Calculated properties

The (010) surface of TbNbO4 [C2/c] (5.5 Å film) was studied in HSE06 (remark: doubtful: it includes the strain energy of another functional's geometry), where its E_surf equals 1.21 J/m^2. The (101) surface of SrMnSb2 [P4/nmm] (12.2 Å film) was studied in PBEsol (remark: not the ground state), where its E_surf equals 0.55 J/m^2. the (100) La3Ni2Ge2 surface [Immm] (6.4 Å thick film) was studied in PBEsol, where its E_surf equals 1.19 J/m^2. Within LDA, the (100) CaZrIr2Al surface [I-4m2] (8.4 Å thick film) (remark: doubtful: it includes the strain energy of another functional's geometry) is found to have an E_surf of 1.77 J/m^2. the (100) Fe2NiAs surface [I4/mmm] (5.2 Å thick film) was studied in PET-OMat-S (machine-learned potential), where its E_surf equals 1.57 J/m^2. Within PET-OMat-S (machine-learned potential), the (010) Ag5SnSe6 surface [C2/m] (11.6 Å thick film) is found to have an E_surf of 0.36 J/m^2. Within HSE06, the (010) Hf2TiN surface [Immm] (4.1 Å thick film) (remark: doubtful: it includes the strain energy of another functional's geometry) is found to have an E_surf of 1.91 J/m^2. Within HSE06, the (010) surface of FeGaGe [Fddd] (8.5 Å film) (remark: doubtful: it includes the strain energy of another functional's geometry) is found to have an E_surf of 0.83 J/m^2. Within r2SCAN, the (010) surface of Cs2Se [Fdd2] (4.8 Å film) is found to have an E_surf of 0.09 J/m^2. Within AM05, the (110) Pt2AgB surface [P2_1/m] (12.5 Å thick film) (remark: doubtful: it includes the strain energy of another functional's geometry) is found to have an E_surf of 1.68 J/m^2. the (11-20) BaSrPtGe surface [R3m] (8.8 Å thick film) was studied in r2SCAN+SOC (remark: doubtful: it includes the strain energy of another functional's geometry), where its E_surf equals 0.61 J/m^2. Within PET-OMat-S (machine-learned potential), the (010) Co3NiCu3 surface [Imm2] (3.5 Å thick film) is found to have an E_surf of 2.09 J/m^2. Within MACE-MPA-0 (machine-learned potential), the (11-20) CsAcSSe surface [R3m] (6.7 Å thick film) is found to have an E_surf of 0.55 J/m^2. the (101) BaLa2Zn3 surface [P4/mmm] (14.3 Å thick film) was studied in AM05 (remark: doubtful: it includes the strain energy of another functional's geometry), where its E_surf equals 1.08 J/m^2. Within PET-OMat-S (machine-learned potential), the (110) L21 UNi2In surface (9.0 Å thick film) is found to have an E_surf of 1.18 J/m^2. the (10-10) MgHfAs2 surface [R-3m] (6.6 Å thick film) was studied in rev-vdW-DF2 (remark: doubtful: it includes the strain energy of another functional's geometry), where its E_surf equals 1.33 J/m^2. the (11-20) Ni2AuSn4 surface [R-3m] (10.5 Å thick film) was studied in WC (remark: doubtful: it includes the strain energy of another functional's geometry), where its E_surf equals 0.95 J/m^2. Within MACE-MPA-0 (machine-learned potential), the (111) surface of Ni3Sb [Pm-3m] (4.2 Å film) is found to have an E_surf of 1.10 J/m^2. Within r2SCAN+D3(BJ), the (010) Cu2ZnSiS3Se surface [Cm] (3.7 Å thick film) (remark: doubtful: it includes the strain energy of another functional's geometry) is found to have an E_surf of 0.71 J/m^2. The (010) surface of Rh6NiAl5 [Cmmm] (6.3 Å film) was studied in r2SCAN (remark: doubtful: it includes the strain energy of another functional's geometry), where its E_surf equals 2.18 J/m^2. Within AM05, the (110) RuNiCuAl2 surface [I4mm] (8.4 Å thick film) (remark: doubtful: it includes the strain energy of another functional's geometry) is found to have an E_surf of 2.25 J/m^2. Within PBEsol, the (100) Ba3Al2Ge2 surface [Immm] (8.6 Å thick film) is found to have an E_surf of 0.79 J/m^2. Within PBEsol, the (110) CrIrCo2 surface [Cmcm] (8.8 Å thick film) (remark: doubtful) is found to have an E_surf of 3.16 J/m^2. the (001) Co8Au surface [I4/mmm] (5.3 Å thick film) was studied in HSE06 (remark: doubtful: it includes the strain energy of another functional's geometry), where its E_surf equals 1.50 J/m^2.